Calculations on Bi16SiO19(SO3)7 (P1) with HSE06 yield a magnetization M of 0.00 μ_B/atom.
With r2SCAN, we obtain for Ba<sub>2</sub>Br<sub>2</sub>Te (Pnma, #62) a magnetization M of 0.00 μ_B/atom.
With HSE06, we obtain for AlCs<sub>2</sub>F<sub>4</sub>H (Pnma, #62) a calculated minimum direct band gap of 7.05 eV.
Calculations on K3NaSn3Se8 (P4/nbm) with r2SCAN yield a bulk modulus B of 17 GPa.